We ran WC on a sheet of HfSSe and found that its theoretical bandgap is 0.8 eV.